Computed values

KNa2IrO4 (space group I-4) by r²SCAN shifted to the HSE06 gap -> long-wavelength index of refraction 2.10, high-frequency dielectric constant ε_∞ 4.43, n(589 nm) 2.14, long-wavelength Δn 0.611, double refraction for 589 nm light 0.715, direct absorption edge (α = 1 μm⁻¹) 1.49 eV
ordered CaMg0.25Zn0.75 (space group R-3m) by r2SCAN -> shear modulus μ 20.4 GPa, elastic modulus (E) 50.8 GPa, Poisson's ratio σ 0.24, ρ 3.05 g/cm³, bulk modulus 33.2 GPa, Ranganathan–Ostoja-Starzewski anisotropy index 1.0